First-principles data

| crystal | case | theory | remark | result |
|---|---|---|---|---|
| a-InGaO (In:Ga = 1:5) | In atom (with a share of the trapped electrons; neighbours O at 2.18, 2.18, 2.45 and 2.53 Å; nearest metal Ga at 2.67 Å; 3.57 Å from the defect) at interstitial H (charge -1; as a hydroxyl; nearest metals Ga at 2.5 Å, Ga at 2.5 Å, Ga at 2.7 Å, Ga at 3.0 Å and Ga at 3.1 Å) | r2SCAN ΔSCF | not checked against measurements; a learned potential made the glass; metals trap two of the electrons, and in HSE06 such forms are almost never as stable as charge +1; includes a lasting rearrangement of the glass; without the cell's charged background, about 0.2 eV higher per unit of positive charge | In 3d XPS binding energy shift vs. the mean over In atoms in the defect-free film -0.54 eV |
| underdense amorphous InGaZnO4 of density 4.75 g/cm³ | In atom (with a share of the trapped electrons; neighbours O at 2.16, 2.19 and 2.23 Å; nearest metal Zn at 2.62 Å; 1.71 Å from the defect) at an O vacancy holding one H (charge -1; as H on metal; the missing O was bonded to 1 In, 1 Ga and 1 Zn; nearest metals In at 1.7 Å, Zn at 1.8 Å, Ga at 2.3 Å, In at 3.7 Å and In at 4.2 Å) | LAK ΔSCF on r2SCAN geometries | not checked against measurements; a learned potential made the glass; metals trap two of the electrons, and in HSE06 such forms are almost never as stable as charge +1; without the cell's charged background, about 0.2 eV higher per unit of positive charge | In 3d XPS binding energy shift vs. the mean over In atoms in the defect-free film -0.35 eV |
| amorphous In-Ga-Zn oxide (In:Ga:Zn = 3:1:1) | In atom (with a share of the trapped electrons; neighbours O at 2.15, 2.16, 2.20, 2.22 and 2.35 Å; nearest metal Ga at 2.96 Å; 1.93 Å from the defect) at an O vacancy (charge 0; the missing O was bonded to 2 In and 1 Ga; nearest metals Ga at 1.6 Å, In at 1.9 Å, In at 2.6 Å, In at 3.5 Å and In at 3.7 Å) | HSE06 ΔSCF on r2SCAN geometries | not checked against measurements; a learned potential made the glass; it may ionize in a larger cell | In 3d XPS binding energy shift vs. the mean over In atoms in the defect-free film -0.71 eV |
| amorphous In-Ga oxide (In:Ga = 3:1) | In atom (with a share of the trapped electrons; neighbours O at 2.13, 2.21, 2.27 and 2.27 Å; nearest metal In at 2.72 Å; 5.64 Å from the defect) at interstitial H (charge -1; as a hydroxyl; nearest metals In at 2.6 Å, In at 2.6 Å, In at 2.6 Å, In at 2.8 Å and In at 3.1 Å) | HSE06 ΔSCF on r2SCAN geometries | not checked against measurements; a learned potential made the glass; it may ionize in a larger cell; metals trap two of the electrons, and in HSE06 such forms are almost never as stable as charge +1; includes a lasting rearrangement of the glass; without the cell's charged background, about 0.2 eV higher per unit of positive charge | In 3d XPS binding energy shift vs. the mean over In atoms in the defect-free film -0.94 eV |
| amorphous In-Ga-Zn oxide (In:Ga:Zn = 2:3:1) | metal with a share of the trapped electrons at interstitial H (charge -1; with two electrons trapped on metals) | LAK ΔSCF on r2SCAN geometries | not checked against measurements; a learned potential made the glass; without the cell's charged background, about 0.2 eV higher per unit of positive charge; most sites may ionize in a larger cell; some sites include a lasting rearrangement of the glass; most sites are probably less stable than at charge +1 | In 3d ⟨ΔEb⟩ over 7 In sites (zero at the mean In binding energy of the film without defects) -0.58 eV; ΔEB(In 3d) relative to the In average in the defect-free film (minimum of 7 In sites) -1.18 eV; In 3d core-level binding energy shift relative to the In average in the defect-free film (maximum over 7 sites where the atom is In) -0.36 eV |
| c-indium oxide | interstitial oxygen (O(i)), charge +2, atom: In with 5 O at 2.06 to 2.20 Å, 4.3 Å from the defect | r2SCAN ΔSCF | such values missed their lab check, which had only other elements | In 3d BE shift referenced to the same crystallographic site in the pristine host 0.92 eV; In 3d core-level binding energy shift relative to the average over In sites in the perfect crystal 0.93 eV; initial-state In 3d binding-energy shift with respect to the corresponding site in the pristine crystal 0.96 eV; ΔEB(In 3d) due to final-state effects (vs. the same site in the pristine host) -0.04 eV |
| amorphous In-Zn oxide (In:Zn = 5:1) | In atom (neighbours O at 2.11, 2.13, 2.14, 2.19 and 2.24 Å; H at 1.92 Å; nearest metal In at 3.07 Å; 1.92 Å from the defect) at interstitial H (charge -1; as H on metal; nearest metals In at 1.9 Å, In at 1.9 Å, In at 2.1 Å, In at 3.0 Å and In at 3.2 Å) | HSE06 ΔSCF on r2SCAN geometries | not checked against measurements; a learned potential made the glass; usually not the lowest form at this charge; without the cell's charged background, about 0.2 eV higher per unit of positive charge | In 3d XPS binding energy shift vs. the mean over In atoms in the defect-free film -0.24 eV |
| a-InZnO (In:Zn = 1:1) | metal with a share of the trapped electrons at interstitial H (charge -1; with two electrons trapped on metals) | HSE06 ΔSCF on r2SCAN geometries | not checked against measurements; a learned potential made the glass; without the cell's charged background, about 0.2 eV higher per unit of positive charge; most sites may ionize in a larger cell; some sites aren't minima in HSE06; most sites include a lasting rearrangement of the glass; most sites are probably less stable than at charge +1 | In 3d ⟨ΔEb⟩ over 21 In sites (zero at the mean In binding energy of the film without defects) -0.39 eV; ΔEB(In 3d) relative to the In average in the defect-free film (minimum of 21 In sites) -1.05 eV; In 3d core-level binding energy shift relative to the In average in the defect-free film (maximum over 21 sites where the atom is In) -0.06 eV; average In 3d chemical shift for indium bonded to 3 O (6 sites, relative to the mean indium binding energy in the defect-free film) -0.30 eV; average In 3d chemical shift for indium bonded to 4 O (10 sites, relative to the mean indium binding energy in the defect-free film) -0.42 eV; average In 3d chemical shift for indium bonded to 5 O (5 sites, relative to the mean indium binding energy in the defect-free film) -0.42 eV |
| amorphous phase of In-Ga-Zn-O with 3:1:2 cation stoichiometry | metal atom (of those within 4 Å) whose 1s level changes most at interstitial H (charge +1) | HSE06 ΔSCF on r2SCAN geometries | not checked against measurements; a learned potential made the glass; without the cell's charged background, about 0.2 eV higher per unit of positive charge; some sites aren't minima in HSE06; some sites include a lasting rearrangement of the glass | average In 3d chemical shift for indium bonded to 5 O (4 sites, relative to the mean indium binding energy in the defect-free film) 0.07 eV; average In 3d chemical shift for indium bonded to 6 O (6 sites, relative to the mean indium binding energy in the defect-free film) 0.12 eV |
| a-InGaO (In:Ga = 1:1) | In atom (neighbours O at 2.07, 2.12, 2.16, 2.22, 2.42 and 2.48 Å; nearest metal Ga at 3.01 Å; 2.65 Å from the defect) at an O vacancy (charge +2; the missing O was bonded to 2 In and 1 Ga; nearest metals Ga at 2.5 Å, In at 2.5 Å, In at 2.6 Å, Ga at 2.7 Å and In at 3.4 Å) | HSE06 ΔSCF on r2SCAN geometries | not checked against measurements; a learned potential made the glass; without the cell's charged background, about 0.2 eV higher per unit of positive charge | In 3d XPS binding energy shift vs. the mean over In atoms in the defect-free film 0.43 eV |
| amorphous phase of In-Ga-Zn-O with 1:1:4 cation stoichiometry | In atom (with a share of the trapped electrons; neighbours O at 2.05, 2.06 and 2.08 Å; nearest metal In at 2.66 Å; 2.49 Å from the defect) at interstitial H (charge -1; as a hydroxyl; nearest metals Zn at 2.2 Å, Zn at 2.3 Å, In at 2.5 Å, Zn at 2.7 Å and Zn at 2.9 Å) | LAK ΔSCF on r2SCAN geometries | not checked against measurements; a learned potential made the glass; metals trap two of the electrons, and in HSE06 such forms are almost never as stable as charge +1; includes a lasting rearrangement of the glass; without the cell's charged background, about 0.2 eV higher per unit of positive charge | In 3d XPS binding energy shift vs. the mean over In atoms in the defect-free film -0.51 eV |
| amorphous phase of In-Ga-Zn-O with 5:1:3 cation stoichiometry | In atom (with a share of the trapped electrons; neighbours O at 2.13, 2.23, 2.29, 2.31 and 2.50 Å; nearest metal In at 2.98 Å; 1.99 Å from the defect) at an O vacancy (charge 0; the missing O was bonded to 2 In, 1 Ga and 1 Zn; nearest metals In at 1.6 Å, In at 2.0 Å, Zn at 2.5 Å, Ga at 2.8 Å and Zn at 3.6 Å) | LAK ΔSCF on r2SCAN geometries | not checked against measurements; a learned potential made the glass | In 3d XPS binding energy shift vs. the mean over In atoms in the defect-free film -0.09 eV |
| amorphous phase of In-Ga-Zn-O with 2:1:1 cation stoichiometry | In atom (with a share of the trapped electrons; neighbours O at 2.11, 2.22, 2.23 and 2.42 Å; nearest metal Zn at 2.56 Å; 2.94 Å from the defect) at an O vacancy holding one H (charge -1; as H on metal; the missing O was bonded to 2 In and 2 Zn; nearest metals Zn at 1.5 Å, Zn at 2.1 Å, In at 2.5 Å, In at 2.5 Å and In at 2.9 Å) | HSE06 ΔSCF on r2SCAN geometries | not checked against measurements; a learned potential made the glass; it may ionize in a larger cell; metals trap two of the electrons, and in HSE06 such forms are almost never as stable as charge +1; includes a lasting rearrangement of the glass; without the cell's charged background, about 0.2 eV higher per unit of positive charge | In 3d XPS binding energy shift vs. the mean over In atoms in the defect-free film -0.37 eV |
| amorphous phase of In-Ga-Zn-O with 1:3:6 cation stoichiometry | In atom (with a share of the trapped electrons; neighbours O at 2.14, 2.20, 2.27 and 2.35 Å; nearest metal Zn at 2.58 Å; 3.4 Å from the defect) at an O vacancy holding one H (charge -1; as H on metal; the missing O was bonded to 1 In, 1 Ga and 1 Zn; nearest metals Ga at 2.1 Å, Zn at 2.3 Å, Zn at 3.1 Å, In at 3.4 Å and Zn at 3.5 Å) | r2SCAN ΔSCF | not checked against measurements; a learned potential made the glass; it may ionize in a larger cell; metals trap two of the electrons, and in HSE06 such forms are almost never as stable as charge +1; without the cell's charged background, about 0.2 eV higher per unit of positive charge | In 3d XPS binding energy shift vs. the mean over In atoms in the defect-free film -0.88 eV |
| amorphous In-Ga-Zn oxide (In:Ga:Zn = 4:2:3) | In atom (neighbours O at 2.19, 2.19, 2.20, 2.23 and 2.24 Å; H at 1.83 Å; nearest metal Ga at 2.95 Å; 1.83 Å from the defect) at an O vacancy holding one H (charge -1; as H on metal; the missing O was bonded to 3 In; nearest metals In at 1.4 Å, In at 2.1 Å, In at 2.3 Å, Zn at 2.9 Å and Zn at 3.3 Å) | HSE06 ΔSCF on r2SCAN geometries | not checked against measurements; a learned potential made the glass; it may ionize in a larger cell; metals trap two of the electrons, and in HSE06 such forms are almost never as stable as charge +1; without the cell's charged background, about 0.2 eV higher per unit of positive charge | In 3d XPS binding energy shift vs. the mean over In atoms in the defect-free film -0.32 eV |
| CuAu-type In0.5Ga0.5As | vacancy-vacancy pair (V(As)–V(Ga)), In and Ga in alternate (001) planes (the real alloy is mostly random), charge 0, atom: In with 3 As at 2.58 to 2.59 Å, 3.1 Å from the defect | r2SCAN ΔSCF | such values missed their lab check, which had only other elements; one k-point can split like atoms by about 0.3 eV; less sure, as charge may have moved towards the hole | In 3d core-level shift relative to the perfect crystal 0.65 eV; final-state relaxation contribution to the In 3d BE shift from the perfect-lattice value -0.01 eV |
| amorphous phase of In-Ga-Zn-O with 5:1:6 cation stoichiometry | In atom (with a share of the trapped electrons; neighbours O at 2.09, 2.17, 2.19 and 2.38 Å; nearest metal In at 2.78 Å; 2.77 Å from the defect) at interstitial H (charge -1; as a hydroxyl; nearest metals Zn at 2.4 Å, In at 2.6 Å, In at 2.8 Å, In at 2.9 Å and In at 3.1 Å) | HSE06 ΔSCF on r2SCAN geometries | not checked against measurements; a learned potential made the glass; metals trap two of the electrons, and in HSE06 such forms are almost never as stable as charge +1; includes a lasting rearrangement of the glass; without the cell's charged background, about 0.2 eV higher per unit of positive charge | In 3d XPS binding energy shift vs. the mean over In atoms in the defect-free film -0.14 eV |
| HfO2 on In-terminated InP(001) | In atom (bonded to 4 O at 2.11 to 2.36 Å and 1 P at 2.61 Å; 0.1 Å into the amorphous HfO2 from the interface) in a stack | r2SCAN ΔSCF on HSE06 geometries | atoms' shifts narrowly missed their lab check; one small model of the interface; includes this model's interface dipole | In 3d XPS peak shift toward higher binding energy from the average position inside the InP -0.07 eV |
| a-InGaO (In:Ga = 2:1) | In atom (neighbours O at 2.09, 2.13, 2.15 and 2.15 Å; H at 1.83 Å; nearest metal Ga at 3.25 Å; 1.83 Å from the defect) at an O vacancy holding one H (charge +1; as H on metal; the missing O was bonded to 2 In and 1 Ga; nearest metals Ga at 1.9 Å, In at 2.0 Å, In at 2.1 Å, Ga at 3.4 Å and In at 3.6 Å) | r2SCAN ΔSCF | not checked against measurements; a learned potential made the glass; without the cell's charged background, about 0.2 eV higher per unit of positive charge | In 3d XPS binding energy shift vs. the mean over In atoms in the defect-free film 0.08 eV |
| amorphous phase of In-Ga-Zn-O with 2:1:2 cation stoichiometry | In atom (with a share of the trapped electrons; neighbours O at 2.12, 2.13, 2.16 and 2.26 Å; nearest metal Zn at 3.07 Å; 1.88 Å from the defect) at an O vacancy (charge 0; the missing O was bonded to 3 In; nearest metals In at 1.8 Å, In at 1.9 Å, In at 2.5 Å, In at 3.2 Å and Zn at 3.5 Å) | HSE06 ΔSCF on r2SCAN geometries | not checked against measurements; a learned potential made the glass | In 3d XPS binding energy shift vs. the mean over In atoms in the defect-free film -0.05 eV |
| amorphous phase of In-Ga-Zn-O with 3:2:1 cation stoichiometry | In atom (neighbours O at 2.16, 2.21, 2.23, 2.24 and 2.37 Å; H at 1.87 Å; nearest metal Ga at 3.12 Å; 1.87 Å from the defect) at interstitial H (charge -1; as H on metal; nearest metals In at 1.9 Å, In at 2.0 Å, Ga at 2.8 Å, Ga at 3.0 Å and In at 3.5 Å) | HSE06 ΔSCF on r2SCAN geometries | not checked against measurements; a learned potential made the glass; the structure isn't a minimum in HSE06; usually not the lowest form at this charge; without the cell's charged background, about 0.2 eV higher per unit of positive charge | In 3d XPS binding energy shift vs. the mean over In atoms in the defect-free film 0.03 eV |
| amorphous phase of In-Ga-Zn-O with 2:1:3 cation stoichiometry | In atom (with a share of the trapped electrons; neighbours O at 2.13, 2.14 and 2.25 Å; nearest metal In at 2.82 Å; 4.56 Å from the defect) at interstitial H (charge -1; as a hydroxyl; nearest metals Zn at 2.4 Å, Ga at 2.5 Å, In at 2.7 Å, In at 2.7 Å and In at 2.7 Å) | r2SCAN ΔSCF | not checked against measurements; a learned potential made the glass; metals trap two of the electrons, and in HSE06 such forms are almost never as stable as charge +1; includes a lasting rearrangement of the glass; without the cell's charged background, about 0.2 eV higher per unit of positive charge | In 3d XPS binding energy shift vs. the mean over In atoms in the defect-free film 0.17 eV |
| amorphous HfO2 on amorphous InGaZnO4 | In atom (bonded to 5 O at 2.07 to 2.21 Å; 2.6 Å from the defect's centre; 4.5 Å into the amorphous InGaZnO4 from the interface) at an O vacancy (charge +2; 5.2 Å into the amorphous InGaZnO4 from the interface) in a stack | r2SCAN ΔSCF on HSE06 geometries | atoms' shifts narrowly missed their lab check; one small model of the interface; includes a wider rearrangement of the stack; atoms move off their sites | In 3d XPS peak shift toward higher binding energy from the average position inside the amorphous InGaZnO4 before the defect is introduced 0.30 eV |
| a-SiO2-coated a-InGaZnO4 (model structure 2) | In atom (bonded to 5 O at 2.03 to 2.34 Å; 2.4 Å from the defect's centre; 1.4 Å into the amorphous InGaZnO4 from the interface) at an O vacancy (charge +2; 0.4 Å into the amorphous SiO2 from the interface) in a stack | HSE06 ΔSCF | atoms' shifts narrowly missed their lab check; one small model of the interface; includes a wider rearrangement of the stack | In 3d core-level shift relative to the same atom in the defect-free structure 1.08 eV |
| amorphous In-Ga-Zn oxide (In:Ga:Zn = 1:1:2) | In atom (with a share of the trapped electrons; neighbours O at 2.13, 2.17 and 2.24 Å; nearest metal Zn at 2.61 Å; 1.51 Å from the defect) at an O vacancy (charge 0; the missing O was bonded to 1 In, 1 Ga and 2 Zn; nearest metals In at 1.5 Å, Zn at 2.2 Å, Zn at 2.3 Å, Ga at 2.7 Å and Zn at 3.5 Å) | LAK ΔSCF on r2SCAN geometries | not checked against measurements; a learned potential made the glass | In 3d XPS binding energy shift vs. the mean over In atoms in the defect-free film -0.17 eV |
| indium phosphide | oxygen-hydrogen pair (O(P)–H(i)), charge +2, atom: In with 1 O at 2.29 Å and 3 P at 2.53 to 2.56 Å, 2.3 Å from the defect | HSE06 ΔSCF on r2SCAN geometries | such values missed their lab check, which had only other elements; one k-point can split like atoms by about 0.3 eV | In 3d core-level shift relative to the perfect crystal 0.87 eV |
| amorphous phase of In-Ga-Zn-O with 1:2:1 cation stoichiometry | In atom (with a share of the trapped electrons; neighbours O at 2.08, 2.17, 2.34 and 2.34 Å; nearest metal In at 2.73 Å; 3.35 Å from the defect) at an O vacancy holding one H (charge -1; as H on metal; the missing O was bonded to 1 Ga and 3 Zn; nearest metals Zn at 1.7 Å, Zn at 1.8 Å, Zn at 2.3 Å, Ga at 2.8 Å and In at 3.5 Å) | HSE06 ΔSCF on r2SCAN geometries | not checked against measurements; a learned potential made the glass; metals trap two of the electrons, and in HSE06 such forms are almost never as stable as charge +1; without the cell's charged background, about 0.2 eV higher per unit of positive charge | In 3d XPS binding energy shift vs. the mean over In atoms in the defect-free film -0.57 eV |
| amorphous phase of In-Ga-Zn-O with 4:1:1 cation stoichiometry | In atom (neighbours O at 2.13, 2.13, 2.14 and 2.14 Å; H at 1.83 Å; nearest metal Zn at 3.16 Å; 1.83 Å from the defect) at interstitial H (charge -1; as H on metal; nearest metals In at 1.8 Å, Zn at 2.1 Å, In at 2.6 Å, Zn at 2.8 Å and In at 3.0 Å) | LAK ΔSCF on r2SCAN geometries | not checked against measurements; a learned potential made the glass; usually not the lowest form at this charge; without the cell's charged background, about 0.2 eV higher per unit of positive charge | In 3d XPS binding energy shift vs. the mean over In atoms in the defect-free film -0.06 eV |
| amorphous In3GaZn2O8 capped with amorphous HfO2 | In atom (bonded to 4 O at 2.04 to 2.12 Å; 6.2 Å into the amorphous In3GaZn2O8 from the interface) in a stack | HSE06 ΔSCF | atoms' shifts narrowly missed their lab check; one small model of the interface | In 3d core-electron binding energy shift (ΔCEBE), with the a-In3GaZn2O8 interior average set to zero -0.10 eV |
| amorphous phase of In-Ga-Zn-O with 2:2:1 cation stoichiometry | In atom (with a share of the trapped electrons; neighbours O at 2.17, 2.18, 2.23, 2.27 and 2.60 Å; nearest metal Ga at 2.61 Å; 3.3 Å from the defect) at interstitial H (charge -1; as a hydroxyl; nearest metals Ga at 2.3 Å, In at 2.6 Å, In at 2.7 Å, Ga at 2.7 Å and In at 2.9 Å) | LAK ΔSCF on r2SCAN geometries | not checked against measurements; a learned potential made the glass; the structure isn't a minimum in HSE06; metals trap two of the electrons, and in HSE06 such forms are almost never as stable as charge +1; without the cell's charged background, about 0.2 eV higher per unit of positive charge | In 3d XPS binding energy shift vs. the mean over In atoms in the defect-free film -0.47 eV |